First-principles data

We ran PBEsol on Al2PAs in R3m and found that its V/N is 21.7 A^3/atom. We ran PBEsol on In5Al2SbAs6 in Imm2 and found that its mass per unit volume is 5.193 g/cm^3, its ⟨dNN⟩ is 2.593 Å, its a is 4.267 Å, its lattice parameter b is 4.268 Å, its unit cell dimension c is 42.12 Å and its mean bond length between the Sb site and its 4 nearest neighbours is 2.761 Å. We ran PBEsol on Ti2HfCN2 in C2/m and found that its mass per unit volume is 8.450 g/cm^3, its ⟨dNN⟩ is 2.133 Å, its a is 5.321 Å, its lattice parameter b is 9.227 Å, its unit cell dimension c is 5.332 Å and its lattice angle β of the conventional cell is 109.3 degrees. When CuSnO3 (copper metastannate) in R-3 is calculated with SevenNet-0 (machine-learned potential), the lowest zone-center optical phonon frequency (negative if imaginary) is 76.11 cm-1.